Calculated properties

c-hafnium dioxide by GGA-PBE (remark: doubtful: it includes the strain energy of another functional's geometry) -> total energy with respect to the P21/c structure 95.61 meV/atom
tetragonal WO3 in P4/ncc by PET-OMAD-S (machine-learned potential) -> total energy with respect to the P21/c structure 2.61 meV/atom